Calculated properties

r²SCAN+D3(BJ) gives a nanosheet of Hf2TiS3Se3 (Cm) (2 layers) a cleaving energy of 0.37 J/m^2.